Relaxed structures from a DFT study of these cases:
- perovskite CaTiO3 with 1 Zr for Ti in 8 formula units; stress-free
- perovskite CaZrO3; stress-free

They can include metastable forms, forms that only their symmetry keeps from distorting, and reference structures, such as a clean host or a free molecule. Many lattices were held, and may come from another functional. Learned potentials proposed many of the starting structures, and made any amorphous part.

A crystal, started in the perovskite structure (8 Ca, 24 O, 7 Ti and 1 Zr atoms), relaxed in PBEsol with the lattice free:
40
Lattice="7.6419 -0.0044 -0.0094 -0.0044 7.6819 0.0847 -0.0094 0.0845 7.6717" pbc="T T T"
O 1.514 1.569 0.089
O 5.419 6.078 0.063
Ca 3.822 4.045 0.221
Ca 3.827 0.092 0.27
O 3.831 2.125 1.503
O 1.597 3.882 1.604
O 6.008 3.865 1.652
O 7.617 6.122 1.771
Ti 1.855 1.864 1.971
Ti 5.658 1.947 1.99
Ti 1.877 5.701 2.026
Ti 5.717 5.767 1.989
O 3.805 5.44 2.179
O 2.205 0.028 2.264
O 5.427 7.702 2.293
O 7.637 1.742 2.363
Ca 7.589 3.771 3.629
O 2.305 2.343 3.779
O 5.363 2.264 3.831
Ca 7.601 7.457 3.756
O 1.589 5.452 3.877
O 5.994 5.497 3.887
Ca 3.859 0.215 3.95
Ca 3.846 4.072 4.095
O 6.09 0.072 5.435
O 3.798 6.091 5.443
O 7.554 2.486 5.512
O 1.504 7.683 5.459
Ti 5.746 1.889 5.821
Zr 1.89 1.985 5.768
Ti 5.74 5.749 5.859
Ti 1.948 5.85 5.875
O 3.878 1.509 6.025
O 5.341 3.932 6.105
O 2.277 3.98 6.153
O 7.603 5.568 6.186
Ca 7.579 3.707 7.61
Ca 7.596 7.561 7.579
O 6.087 1.709 7.678
O 2.171 6.217 7.729
